Simulation summary

formula	case	functional	remark	result
the reaction Si2H6* → 2 SiH3* on Mo(110) precovered with 10.7 Si per nm²	1.12 nm² cell	rev-vdW-DF2	-	stretched Si–Si distance of the dissociating bond in the transition state 2.52 Å; magnitude of the imaginary frequency at the transition state in the rigid-slab approximation 223 cm⁻¹; transition-state net Bader charge of the adsorbate 0.03 e; zero-point energy correction to the forward activation energy -0.02 eV
threefold-coordinated As with a dangling bond (bonded to one Al, one Ga and one In) near the interface of Al2O3 on As-terminated (001) In0.5Ga0.5As	1.0 Å into the In0.5Ga0.5As from interface 2, the lower As-terminated (001) face of In0.5Ga0.5As against Al2O3, total charge 0, reaction: As-H + H2O → As-OH + H2	r²SCAN+rVV10	one path at one site in one model; an end point may not be fully relaxed; more than one step, with one saddle converged; not checked against measurements	E(TS) w.r.t. isolated passivated site (q = 0) + gas-phase H2O 0.72 eV
clean TiN(100)	methanesulfonic acid adsorbed, 1.16 nm² surface unit cell, gas-phase pressure of 10 Pa	transition-state theory on optB88-vdW//r²SCAN+rVV10	not checked against measurements	log10 of the fractional coverage of physisorbed or chemisorbed intact molecules in equilibrium with the gas at 250 °C, not counting reactions -4.7
amorphous oxide with a metal composition of In:Ga:Zn = 1:1:4	Zn atom (bonded to 4 O; 2.17 Å from the defect) at an O vacancy (charge 0; the missing O was bonded to 1 Ga and 3 Zn; nearest metals Zn at 1.5 Å, Ga at 1.6 Å, Zn at 2.2 Å, Zn at 2.6 Å and Zn at 2.8 Å)	r²SCAN	such values missed their lab check; a learned potential made the glass; includes a lasting rearrangement of the glass	⁶⁷Zn NQCC (C_Q) -25.0 MHz; quadrupolar asymmetry parameter η_Q 0.62